{"compound": "dried amorphous SiO₂ with 1.4 × 10¹⁴ free OH/cm² and strained, exposed surface Si", "system": "MoO2Cl2 adsorbed on a full inhibitor layer of (dimethylamino)trimethylsilane (bound by SiMe3(NMe2) → SiC3H9* + C2H6N*; 0.7 per nm²), 1.45 nm² supercell", "method": "optB88-vdW//r2SCAN+rVV10", "remark": "not checked against measurements; one patch of a glass that a learned potential made; the slab has a lower form", "energy of molecular adsorption, with negative values meaning bound [eV]": -1.00}